Simulation summary

At the SG4 level, the (11-20) surface of Y2BiTe [R-3m] (10.9 Å film) shows a density of states within about 0.2 eV of the Fermi level of 0.538 states/eV per atom.
At the DFT-PBEsol level, a (10-10) film of HfAgZn (about 13 Å thick (on the ordered crystal's own axes), with Cu for the outermost Ag) shows a density of states within about 0.2 eV of the Fermi level of 0.792 states/eV per atom.
At the DFT-HSE06 level, TiTa₂C₂ (110) [#15] (17.7 Å thick film) shows a density of states within about 0.2 eV of the Fermi level of 0.338 states/eV per atom.
According to DFT-r2SCAN, MgLaRhGe₂ [#119] has a density of states within about 0.2 eV of the Fermi level of 0.393 states/eV per atom.
According to DFT-r2SCAN, AuAsTe (100) [#12] (11.5 Å thick film) has a density of states within about 0.2 eV of the Fermi level of 0.136 states/eV per atom.
According to rVV10, a free-standing 2D crystal of PtV₂S₆ [#12] (2 layers thick) has a density of states within about 0.2 eV of the Fermi level of 0.197 states/eV per atom.
According to r2SCAN+rVV10+SOC, YAuSi [#189] has a density of states within about 0.2 eV of the Fermi level of 0.163 states/eV per atom.
At the DFT-HSE06 level, ScCoC₂ (100) [#129] (8.3 Å thick film) shows a density of states within about 0.2 eV of the Fermi level of 0.149 states/eV per atom.
According to DFT-PBEsol, Ga₃NPSb [#8] has a density of states within about 0.2 eV of the Fermi level of 0.138 states/eV per atom, a shear modulus (Hill average) of 44.44 GPa, a Young's modulus (Hill average) of 113.5 GPa, a Poisson's ratio (Hill average) of 0.277, a Vickers hardness (empirical estimate) of 6.710 GPa and a longitudinal speed of sound in a polycrystal of 5.120 km/s.
According to DFT-HSE06, the (001) surface of LaNiCu2 [P-1] (6.0 Å film) has a density of states within about 0.2 eV of the Fermi level of 0.695 states/eV per atom.
According to r2SCAN+SOC, YRuSn₃ (100) [#107] (9.3 Å thick film) (remark: doubtful: the cells may differ in a second way, such as a distortion that only some of them made, so their differences needn't come from the stated change) has a density of states within about 0.2 eV of the Fermi level of 0.504 states/eV per atom.
According to HISS, ScRuNiZn (110) [#216] (4.3 Å thick film) has a density of states within about 0.2 eV of the Fermi level of 0.619 states/eV per atom.
At the BEEF-vdW level, Nb₂W₂Mo (010) [#42] (6.8 Å thick film) shows a density of states within about 0.2 eV of the Fermi level of 1.044 states/eV per atom.
According to DFT-r2SCAN, Pt₂Ag (101̄0) [#164] (11.9 Å thick film) has a density of states within about 0.2 eV of the Fermi level of 0.913 states/eV per atom.
According to HSEsol, CoSn₄ (110) [#68] (8.2 Å thick film) has a density of states within about 0.2 eV of the Fermi level of 0.415 states/eV per atom.
According to DFT-HSE06, the (110) surface of Ti3NSe [Cmcm] (12.2 Å film) has a density of states within about 0.2 eV of the Fermi level of 0.371 states/eV per atom.
At the DFT-r2SCAN level, the (10-10) surface of BaY3Ru [P63/mmc] (13.4 Å film) shows a density of states within about 0.2 eV of the Fermi level of 1.168 states/eV per atom.
According to BLYP, a (101) surface slab of Mg₂Y₃Sc (approximately 14 Å in thickness, {301}-oriented in the parent tetragonal frame, indium in place of the outermost magnesium) has a density of states within about 0.2 eV of the Fermi level of 1.404 states/eV per atom.
According to DFT (LDA), VMn₅Ga₄ [#123] has a density of states within about 0.2 eV of the Fermi level of 0.747 states/eV per atom, a spin polarisation near the Fermi level of -37.88 % and a largest spin moment on one atom of 2.341 μB.
At the DFT-PBEsol level, a (100) surface slab of Ti₂NbC (~10 Å thick, indexed on the ordered crystal's axes, outermost Ti replaced by Hf) shows a density of states within about 0.2 eV of the Fermi level of 0.938 states/eV per atom.
According to DFT-HSE06, the (010) surface of Ag2Cu3In [Cm] (4.6 Å film) has a density of states within about 0.2 eV of the Fermi level of 0.259 states/eV per atom.
According to DFT-r2SCAN, the (010) surface of Au7Zn2Ga2 [Imm2] (6.2 Å film) has a density of states within about 0.2 eV of the Fermi level of 0.277 states/eV per atom.
At the WC level, ScPd₅Ag₂ (100) [#139] (4.0 Å thick film) shows a density of states within about 0.2 eV of the Fermi level of 0.435 states/eV per atom.
At the DFT-HSE06 level, YIrZn (100) [#63] (6.2 Å thick film) shows a density of states within about 0.2 eV of the Fermi level of 0.343 states/eV per atom.
According to r2SCAN+SOC, Mg₈Bi (100) [#139] (9.7 Å thick film) has a density of states within about 0.2 eV of the Fermi level of 0.430 states/eV per atom.
According to DFT-r2SCAN, Fe₅B₂ [#65] has a density of states within about 0.2 eV of the Fermi level of 0.359 states/eV per atom, a spin polarisation near the Fermi level of -1.53 % and a largest spin moment on one atom of 2.857 μB.
According to r2SCAN+D3(BJ), Au₂Al (010) [#36] (17.7 Å thick film) has a density of states within about 0.2 eV of the Fermi level of 0.284 states/eV per atom.
According to DFT-r2SCAN, MgMnCu₂S₄ (100) [#121] (13.3 Å thick film) has a density of states within about 0.2 eV of the Fermi level of 0.297 states/eV per atom, a spin polarisation near the Fermi level of 97.75 % and a largest spin moment on one atom of 4.057 μB.
At the r2SCAN+SOC level, Ir₃Cu₂ [#166] shows a density of states within about 0.2 eV of the Fermi level of 0.901 states/eV per atom.
According to DFT-PBEsol, Sr2CoPtO6 [I4/m] has a density of states within about 0.2 eV of the Fermi level of 0.599 states/eV per atom, a spin polarisation near the Fermi level of -55.61 %, a shear modulus (Hill average) of 51.19 GPa, a Young's modulus (Hill average) of 137.5 GPa, an elastic constant C11 of 277.8 GPa and an elastic constant C12 of 125.0 GPa.
At the DFT-HSE06 level, CaRuCoSi₂ (100) [#119] (6.0 Å thick film) shows a density of states within about 0.2 eV of the Fermi level of 0.446 states/eV per atom.
According to HSE03, Ru₃RhPt₂ (112̄0) [#156] (5.4 Å thick film) has a density of states within about 0.2 eV of the Fermi level of 1.159 states/eV per atom.